Computed values

* cubic MgCd₃S₄ [P4̄3m, cubic]: PBEsol, with HSE06's band energies hole transport relaxation time τh 15 fs, hole mobility along the highest-mobility axis (full matrix elements) 22 cm² V⁻¹ s⁻¹, abs(S) at nh = 10¹⁸ cm⁻³ (same model) 560 uV/K, hole density-of-states effective mass (HSE06 bands) 2.02 m_e, weighted electron mobility μ(m*_DOS/me)^(3/2) 27 cm² V⁻¹ s⁻¹, product of the hole mobility and the 3/2 power of the relative DOS effective mass 63 cm² V⁻¹ s⁻¹
* tetragonal Ag₂Cu₂TiS₄ [I4̄2m, tetragonal], carriers: both: PBEsol, with HSE06's band energies hole transport relaxation time τh 10 fs, abs(S) at nh = 10¹⁸ cm⁻³ (same model) 530 uV/K, hole density-of-states effective mass (HSE06 bands) 1.41 m_e, ambipolar electron-hole mobility 29.7 cm² V⁻¹ s⁻¹